DFT results

Formula & Space group & Case & Functional & Remark & Result & experiment \\
\hline
hexagonal LaScO$_{3}$ & No. 194 & uniaxial strain ∥ [0001]: +1% & MACE-MPA-0 (machine-learned potential) & - & E(ε) − E(0) 0.666 meV/atom; σ (uniaxial, tension positive) 1.396 GPa & - \\
ZrSSe & - & freestanding sheet & LDA & - & ionization potential (IP) 5.89 eV & - \\
tetragonal ZrV$_{2}$N$_{3}$ & No. 139 & - & r2SCAN+D3(BJ)+SOC & doubtful: it includes the strain energy of another functional's geometry & ΔE$_{f}$ -1.38 eV per atom & - \\
InAlN2 & P3m1 & +0.5% uniaxial strain along [0001] & PBEsol & - & average Poisson strain -0.127 % & - \\
Fe2P-type Mn2P & P-62m & on the lattice of Ru2P & WC & - & net magnetic moment μ 1.60 μB per atom & - \\
MgHgI4 & P-4m2 & -1.5% biaxial strain in the (001) plane & optB88-vdW & without LO-TO splitting & highest optical phonon frequency at Γ 321 1/cm & - \\
tetragonal ZnAl$_{2}$ & No. 139 & under an applied pressure of 4 GPa & PBEsol & without LO-TO splitting & highest optical phonon frequency at Γ 300 1/cm & - \\
hexagonal Na$_{6}$SbBi & No. 187 & cell parameters taken from Na$_{6}$AsBi & r2SCAN+D3(BJ) & - & computed bandgap energy 0.78 eV & - \\
orthorhombic Nb$_{7}$MoN$_{8}$ & No. 25 & biaxial ε$_{∥}$ = -1.6%, (010) plane & PET-OMat-S (machine-learned potential) & - & E(ε) − E(0) 11.84 meV/atom; ⟨σ$_{∥}$⟩ (tension positive) -11.09 GPa & - \\
CuNi & P-6m2 & - & r²SCAN & - & average Fermi velocity 3.805 10⁵ m/s & - \\
trigonal MgHgSe$_{2}$ & No. 156 & - & mBJ & - & computed smallest valence-to-conduction band gap at the same k-point 1.117 eV & - \\
AlAs & - & - & PBE & - & average electron effective mass 0.33 m₀ & electron mass 0.71 m_e (density-of-states, X minimum) \\